Calculated properties

Formula & Method & Remark & Shortest adatom–Ta bond length at the saddle point of the hop with the lowest activation energy [Å] & Elevation above the unadsorbed surface's outermost atom at the activated state of the easiest hop [Å] & Atoms-in-molecules (AIM) charge at the saddle point of the minimum-barrier hop [e] & Hirshfeld spin moment (absolute value) of the diffusing adatom at the top of the lowest hopping barrier [Bohr magnetons] \\
\hline
single Ru adatom on the Ta(110) surface whose outermost layer is one-quarter Ir & r2SCAN+rVV10 & the added element's arrangement is assumed & 2.34 & 1.78 & -0.73 & 0.00 \\